Calculated properties

p(2×2) buckled-dimer reconstruction of clean Si(100), band of the symmetric C-H stretch of CH2 bonded to C and N (the lower in wavenumber of 2 such; one mode per cell) at the reacting site after the step Hf(NEtMe)4 → Hf(NEtMe)3* + NEtMe*, 1.2 nm² cell by PBEsol (remark: the product may have lower forms) -> harmonic frequency 2811 cm^-1
amorphous SiO<sub>2</sub> with a surface OH density of 4.1 nm⁻², band of the O-H stretch of weakly hydrogen-bonded OH bonded to Si (2 modes per cell) at the reacting site after the step O-H* + O-MoCl4* → (O)2MoCl3* + HCl (earlier: MoCl5 binds at O-H and loses Cl as HCl), 1.5 nm² cell by PBEsol (remark: such values missed their lab check in r2SCAN+rVV10; one small patch, and a learned potential made the glass; the product may have lower forms) -> intensity-weighted mean harmonic frequency 3485 cm^-1